Calculated properties

bare anatase TiO2(101), reaction NH3 → NH2* + H* (dissociative adsorption), 1.16 nm² cell | HSE06-D3(BJ)//r2SCAN+rVV10 (remark: r2SCAN+rVV10 missed its lab check on barriers) | activation energy from the adsorbed state: 1.34 eV | energy of the activated complex with the isolated reactants taken as zero: 0.08 eV | Ea (reverse): 0.07 eV
amorphous phase of In-Ga-Zn-O with 1:3:2 cation stoichiometry, O atom (bonded to 3 Ga; 2.96 Å from the defect) at an O vacancy (charge 0; the missing O was bonded to 1 In and 2 Ga; nearest metals Ga at 1.8 Å, In at 1.8 Å, Ga at 2.8 Å, Ga at 3.3 Å and Zn at 3.3 Å) | r²SCAN (remark: not checked against measurements; a learned potential made the glass; with the core hole its sign may differ) | ΔEB(O 1s, initial state) with respect to the pristine-film O average: 0.71 eV | initial-state O 1s core-level binding energy shift relative to the same atom in the defect-free structure: -0.04 eV
amorphous In-Zn oxide (In:Zn = 2:1), Zn atom (bonded to 4 O; 3.97 Å from the defect) at an O vacancy (charge +2; the missing O was bonded to 3 In and 1 Zn; nearest metals Zn at 2.1 Å, In at 2.4 Å, In at 2.5 Å, In at 3.0 Å and Zn at 3.7 Å) | LAK on r2SCAN geometries (remark: such values missed their lab check; a learned potential made the glass; includes a lasting rearrangement of the glass) | ⁶⁷Zn quadrupolar coupling constant C_Q: 24.4 MHz
HF-containing peracetic acid (aq) oxidation of the Si-Ge bond of SiH2(OH)-GeH3 (SiGe cluster model), 3 extra waters included explicitly, relative to the preassociated etchant at 1 M, multistep oxidation path | ωB97M-V/C-PCM//B3LYP-D4 (remark: this method missed its lab check; ωB97M-V's barriers for Ge and SiGe are far above those from measured etch rates) | ΔG‡ at 25 °C (maximum rise in G from the reactants or any prior minimum): 92.5 kJ/mol | log10(k_Eyring/s⁻¹) per bond at 25 °C with 1 mol/L pre-associated etchant: -3.4
oxidation of the Ge–Si bond in the SiGe cluster model GeH(SiH3)2-SiH3 by ClO⁻ in water, 3 extra explicit H2O, [etchant] = 1 M, multistep oxidation pathway | PBE0-D3(BJ)/SMD//B3LYP-D4 (remark: this method missed its lab check; only the oxidant's O transfer was searched, and its Cl transfer may be much faster; ωB97M-V's barriers for Ge and SiGe are far above those from measured etch rates) | ΔG‡ at 25 °C (maximum rise in G from the reactants or any prior minimum): 46.2 kJ/mol | log10(k_Eyring/s⁻¹) per bond at 25 °C with 1 mol/L etchant: 4.7
amorphous phase of In-Ga-Zn-O with 2:1:2 cation stoichiometry, O atom (bonded to 1 In, 1 Ga and 2 Zn; to 1 In and 2 Zn without the defect; 3.12 Å from the defect) at interstitial H (charge +1; as a hydroxyl; nearest metals Zn at 2.5 Å, Zn at 2.6 Å, In at 2.8 Å, In at 2.8 Å and In at 3.2 Å) | LAK on r2SCAN geometries (remark: such values missed their lab check; a learned potential made the glass; includes a lasting rearrangement of the glass) | C_Q(¹⁷O): -2.72 MHz
O_i at the a-SiO2/a-InGaZnO4 interface (model no. 2), 5.1 Å into the amorphous SiO2 from interface 1, bonded to 2 Si at charge 0 | TASK (remark: one site in one model; shallow levels aren't counted; the defect moves or rebonds away from this site) | stable defect charge from VBM to CBM of amorphous InGaZnO4: 0.00 e
wurtzite AlN [P63mc], Zr on Al's site, charge 0, spin 1/2, about Cs symmetry, nucleus: Al with 4 N at 1.85 to 1.90 Å, 3.2 Å from the atom with the most spin, mean of 2 alike | DD-PBE0 on HSE06 geometries (remark: the isotropic part lacks core polarization) | isotropic component of the aluminum-27 hyperfine interaction: 17.9 MHz | ²⁷Al anisotropic hyperfine constant b (A∥ = a + 2b): 1.30 MHz